Q: What does HSE give for Rh_{Sb} (site 1 of 2) in Ge1 Sb2 Te4 (#160) (1 in 8)?
A: The calculated widest gap near the Fermi level is 0.243 eV and the calculated gap between filled and empty levels is 0.243 eV.

Q: What does HSE give for neutral Vac_{O} (site 5 of 5) in H2 In1 O5 P1 (#2) (36-atom cell)?
A: The calculated widest gap near the Fermi level is 4.750 eV and the calculated gap between filled and empty levels is 4.750 eV.

Q: What does HSE06+D3(BJ) give for Hf1 S7 Se1 Zr3 (#156)?
A: The calculated widest gap near the Fermi level is 1.202 eV and the calculated gap between filled and empty levels is 1.202 eV.

Task: estimate the HSE result for Zr_{Nb} in ζ-Nb2O5 (1 in 8).
Answer: calculated widest gap near the Fermi level 2.276 eV, calculated gap between filled and empty levels 2.024 eV, net spin moment of the cell 1 μB and largest spin moment on one atom 0.772 μB
In the lab, undoped Nb2O5 (phase not stated) shows a band gap of 3.4 eV (approximate).